the gas-phase reaction In(OMe)3 + H2S → In(OMe)2(SH) + MeOH was studied in CCSD(T)//PBE0-D3(BJ) (remark: not checked against measurements; the reactants first form a complex; the barrier from the reactants' complex may be much higher), where its H_TS − ΣH(separated reactants) at 298 K, one step equals -43.7 kJ mol⁻¹.
The band of the bend of SiH bonded to three Si (8 modes per cell) on silicon (100)-(2×1) surface with one NH₂ group and one hydrogen atom per dimer and the groups lined up on one side of the row (1.2 nm² cell) was studied in PBEsol (remark: not checked against measurements; rough, from few k-points), where its I_IR per cell (in-plane, x + y) equals 2300 km/mol.
planar-constrained hexagonal h-Al₀.₆₇Sc₀.₃₃N with 12.5% of the cations replaced by La (stress-free, one quasi-random Al26Sc16La6N48 cell) was studied in r²SCAN+rVV10, where its effective coordination number (ECN) of N equals 4.1 and its mean bond length of nitrogen atoms equals 2.043 Å.
Within r²SCAN+rVV10//rev-vdW-DF2, 1,3-cyclohexadiene on the Ru(0001) surface (chd: 1,3-cyclohexadiene) (remark: the same calculation in rev-vdW-DF2 missed its lab check) is found to have an E_ad (negative = bound) of -2.89 eV and a formation energy relative to CH₄(g) and H₂(g) of 4.51 eV.
A freestanding 2.37-nm-thick (100)-oriented thin film of molybdenum [Im-3m] (15 atomic layers, 300 K, current along [011]) was studied in r²SCAN (remark: not checked against measurements), where its ballistic electrical conductance per unit width with a rigid -0.2 eV shift of the Fermi level equals 23.4 G₀/nm, its ballistic electrical conductance per unit width with a rigid -0.1 eV shift of the Fermi level equals 22.8 G₀/nm, its ballistic electrical conductance per unit width with a rigid +0.1 eV shift of the Fermi level equals 24.8 G₀/nm and its ballistic electrical conductance per unit width with a rigid +0.2 eV shift of the Fermi level equals 28.1 G₀/nm.
Within ωB97M(2)//PBE0-D3(BJ), the gas-phase reaction Nb(CH3)3Cl2 → Nb(CH3)Cl2 + C2H6 (remark: not checked against measurements) is found to have a heat of reaction, ΔH, at 298 K of 76.8 kJ mol⁻¹.
Within ωB97M(2) with measured sublimation enthalpies and rev-vdW-DF2's formation energy of the solid, the reaction Ni(tmeda)Cl2(g) + 6 SiH3Cl(g) → NiSi2(s) + tmeda(g) + 4 SiCl2(g) + 9 H2(g) (tmeda: tetramethylethylenediamine) (remark: the same calculation in ωB97M-V missed its lab check) is found to have a reaction enthalpy ΔH at T = 298 K of 4.36 eV.
Within RPBE//r²SCAN+rVV10, the reaction O-H* + BCl3 → O-BCl2* + HCl (first ligand exchange) on hydroxylated monoclinic ZrO₂(-111) with 4.5 bridging OH/nm² (1.33 nm² cell) (remark: not checked against measurements) is found to have an adsorption energy before reaction (negative if bound) of -1.07 eV and a reaction energy ΔE, separated reactants → separated products, at the most favorable site found of -1.33 eV.
Within r²SCAN, an O atom (bonded to 1 In, 1 Ga and 2 Zn at 1.84 to 2.46 Å) in amorphous InGaZnO₄ quenched at 270 K/ps (defect-free, quenched sample 2) (remark: such values missed their lab check; a learned potential made the glass) is found to have a C_Q(¹⁷O) of 2.94 MHz and a quadrupolar asymmetry parameter η_Q of 0.46.
Within r²SCAN, Hᵢ–V_B in h-boron nitride (at the measured lattice, charge -1, C2v symmetry, atom: the defect's H, with 1 N as neighbours) is found to have a largest principal self-force constant with all other atoms frozen of 36.7 eV/Å², a second-largest eigenvalue of the single-atom Hessian (all other atoms frozen) of 5.35 eV/Å², a lowest eigenvalue of the single-atom Hessian (all other atoms frozen) of 2.87 eV/Å² and a ΔZPE (H − D, harmonic approximation) of 92 meV.
the gas-phase abstraction Ir(EtCp)(cod) + CH3 → Ir(cyclo[C(CHCH3)CHCHCHCH])(cod) + CH4 (cod: 1,5-cyclooctadiene) was studied in ωB97M-V//ωB97X-D3(BJ) (remark: this method missed its lab check on activation energies), where its ΔH‡(298 K) relative to separated reactants on the doublet surface equals 37.6 kJ mol⁻¹.
Within rev-vdW-DF2, Si-terminated IrSi(011) with one Ir atom 0.6 Å below the surface replaced by Sb (axes b < a < c, Sb relaxes off the site) (remark: metastable, as the impurity lies lower away from the site) is found to have a height of Sb relative to the top atomic plane of the clean surface of 0.94 Å, a shift of Sb from its lattice site of 1.67 Å, a shortest d(Sb–Ir) of 2.64 Å, a shortest d(Sb–Si) of 2.82 Å, a q_Bader(Sb) of 0.35 e and a maximum atomic displacement d_max in the host of 0.40 Å.
the gas-phase dissociative electron attachment e⁻ + Nb(NtBu)(OH)2 → Nb(NtBu)(OH)⁻ + OH was studied in B2GP-PLYP-D3(BJ)//ωB97X-D3(BJ) (remark: not checked against measurements; a ground state's spin is unsure), where its thermochemical threshold at 0 K equals 4.66 eV.
In(acac)3 adsorbed on bare wurtzite ZnO(10-10) (coverage 0.54 per nm², intact) was studied in r²SCAN+rVV10 (remark: partly dissociated, with a bond stretched by over 18%), where its Bader charge on the adsorbate (net, positive for electron loss) equals -0.05 e and its vacuum level shift ΔE_vac due to adsorption equals -1.22 eV.
the reaction Cu(hfac)2* + H* → Cu(hfac)* + Hhfac* on Al-terminated θ-CuAl2(001) (Hhfac: hexafluoroacetylacetone (enol), hfac: hexafluoroacetylacetonate) was studied in RPBE//rev-vdW-DF2 (remark: this method puts whole depositions too far uphill), where its surface reaction energy ΔE, each adsorbate in its own cell equals -0.51 eV.
Within LAK on r²SCAN geometries, an O atom (bonded to 2 In and 2 Zn at 1.90 to 2.27 Å) in amorphous In-Ga-Zn-O (In:Ga:Zn = 4:2:3) (defect-free, quenched sample 1) (remark: such values missed their lab check; a learned potential made the glass; the sign means little, as η is near 1) is found to have a C_Q(¹⁷O) of -1.17 MHz.
An O atom (bonded to 1 Ga and 2 Zn at 1.83 to 1.92 Å) in amorphous In-Ga-Zn-O (In:Ga:Zn = 1:3:6) (defect-free, quenched sample 4) was studied in r²SCAN (remark: such values missed their lab check; a learned potential made the glass), where its C_Q(¹⁷O) equals -4.46 MHz and its quadrupolar asymmetry parameter η_Q equals 0.55.
Within HSE06-D3//r²SCAN+rVV10, GaMe3 adsorbed on hydroxylated bixbyite In2O3(111), with 3.4 bridging OH per nm² (coverage 0.56 per nm², intact) (remark: not checked against measurements; at best metastable, as a reacted form is lower in r2SCAN+rVV10) is found to have an energy of adsorption, negative when adsorption is favorable of -1.56 eV.
Within r²SCAN, a disordered hcp Ru₀.₉₁₇Mo₀.₀₈₃ solid solution sheared by half of 1/3[1-100] across (0001) (without segregation) (remark: rough) is found to have an expansion normal to the fault plane of 0.11 Å.
a Pca2_1 HfO₂ (010) slab in vacuum (12 cation layers) (polar axis c, bare) was studied in LDA on r²SCAN+rVV10 geometries (remark: not checked against measurements), where its surface energy γ (mean of both faces) equals 2.1 J m-2, its energy measured from that of the bulk P21/c monoclinic structure equals 340.3 meV per cation, its energy of the parent bulk crystal relative to the bulk monoclinic (P21/c) phase equals 48.6 meV per cation and its magnitude of the vacuum potential step across the slab equals 0.00 eV.
Within r²SCAN, N trapped at a vacancy of Os in OsAl [Pm-3m] (N next to 2 Al and 3 Os) is found to have a minimum N-Al distance of 1.81 Å, a minimum N-Os distance of 2.08 Å, a N distance to the closest unrelaxed Al site (occupied sites only) of 1.50 Å and a distance from N to the nearest Os vacancy of 2.2 Å.
Within non-spin-polarized r²SCAN+rVV10//rev-vdW-DF2 in VASP, the reaction AlHI* → AlI* + H* on CoAl(110) (remark: the same calculation in rev-vdW-DF2 missed its lab check; these minima needn't be the lowest) is found to have an E_a,fwd (from the adjacent pre-TS minimum) of 0.023 eV and an E_TS − E(local minimum just after the TS) of 0.156 eV.
Within HSE06, a vacancy of C next to a vacancy of C in C [Fd-3m] (charge 0, spin 1, about C2 symmetry, nucleus: C with 3 C at 1.49 to 1.51 Å, 2.73 Å from the atom with the most spin, mean of 2 alike) (remark: the ground state is unsure; may be spin-contaminated) is found to have a ¹³C hyperfine tensor eigenvalue with the smallest absolute value of 73.3 MHz, a principal ¹³C hyperfine coupling constant of intermediate magnitude of 73.7 MHz, a largest-magnitude principal value of the ¹³C hyperfine tensor of 158 MHz and a core-polarization contribution to the ¹³C isotropic hyperfine coupling constant of -32.1 MHz.
Within PBEsol ΔSCF on r²SCAN+rVV10 geometries, an O atom (in C8H8O2Ru; bonded to C, and to W of the surface; one of 2 alike) of reacted tricarbonyl(1,3-cyclohexadiene)ruthenium (split into C8H8O2Ru (on W) and CO (on W)) on bare W(110) (coverage 0.88 per nm²) (remark: not checked against measurements; other products may be lower) is found to have a core-level O 1s binding-energy shift (relative to O bonded to C in gaseous Ru(chd)(CO)3, after adding the adsorbate-free surface's work function) of -3.37 eV.
A Mg_Si center in nickel monosilicide [Pnma] was studied in r²SCAN, where its Mg Bader charge equals 1.59 e, its local magnetic moment on Mg equals 0.0 Bohr magnetons, its V_rel equals 4.1 Å^3, its minimum Mg-Ni distance equals 2.43 Å and its minimum Mg-Si distance equals 2.73 Å.
Within PBE0-D3(BJ), gaseous Sb(OH)2 is found to have a dipole moment of 0.24 D, an energy of the highest occupied molecular orbital of -5.68 eV, a calculated ΔE_HOMO-LUMO of 3.16 eV, a ZPE of 66.7 kJ mol⁻¹, a standard molar entropy S°_m(298 K) of 320 J/(mol K) and a harmonic IR peak position of the most intense band of 3876 cm⁻¹.
Within rev-vdW-DF2, an ordered monolayer of the thiol C4H10S (R-SH → RS* + ½ H2, R = butyl) on bare Ta(110) (3.72 molecules per nm², 2 per cell) (remark: this kind of calculation missed its lab check; such changes were mostly too negative) is found to have a ΔΦ of -2.16 eV.
Within r²SCAN+rVV10, the reaction SiHCl3(g) → SiHCl2* + Cl* (dissociative adsorption) at the two atoms of one dimer (bare Si and bare Si) on H-terminated Si(001)-(2×1) apart from the reaction site, with one subsurface Sn atom directly below the reaction site (2.36 nm² cell) is found to have a d(Si–Si) at the TS (bond formed) of 3.06 Å, a TS distance between the Cl and Si atoms that become bonded of 2.42 Å, a TS bond length of the Si–Cl bond that is cleaved of 2.16 Å and a lower bound on ν_imag at the transition state of 98 cm⁻¹.
Within LAK + Boltzmann transport with a constant mean free path, filled skutterudite Co₄SnSb₁₂ (r2SCAN structure) (remark: not checked against measurements) is found to have an orbital MR (B ⊥ I, Bλ = 100 T nm, three-axis average) of 3.8 %, an orbital MR (B ⊥ I, Bλ = 1000 T nm, three-axis average) of 70 %, an orbital contribution to the longitudinal magnetoresistance at Bλ = 100 T nm, averaged over x, y and z of 2.0 % and an orbital contribution to the longitudinal magnetoresistance at Bλ = 1000 T nm, averaged over x, y and z of 22 %.
Within r²SCAN+rVV10, polar orthorhombic (Pca21) ZrO2 with Ca on 3.12% of the cation sites and compensating vacancies on 1.56% of the O sites ((001) film at +2% biaxial strain, one quasi-random Zr31CaO63 cell, single domain, axis 1 the long one and 3 along the polarization as counted from fluorite) (remark: not checked against measurements) is found to have a piezoelectric coefficient e33 of -2.09 C/m², a piezoelectric coefficient e31 of -2.71 C/m², a piezoelectric coefficient e32 of -2.15 C/m², a piezoelectric coefficient e15 of -0.50 C/m² and a piezoelectric coefficient e24 of 0.53 C/m².
Within DD-RSH-CAM, a Cr_Mg center in magnesium monoxide [Fm-3m] (remark: this method missed its lab check on levels) is found to have a ZPL for capture of a valence-band hole (initial charge state 0) of 5.56 eV, a structural relaxation energy after a defect of charge 0 captures a hole of 1.78 eV, an average phonon energy for hole capture in charge state 0 of 72 meV, a lower-bound estimate of the Huang–Rhys parameter S for hole trapping in charge state 0 of 24.8, a classical hole capture barrier from the configuration coordinate diagram (initial charge 0) of 2.01 eV and a photoluminescence peak energy for radiative recombination of a valence-band hole with the defect in charge state 0 of 3.78 eV.
Within r²SCAN, a Kᵢ center in hafnium(IV) silicate [I4₁/amd] is found to have a closest potassium–oxygen distance, charge state +1 of 2.22 Å.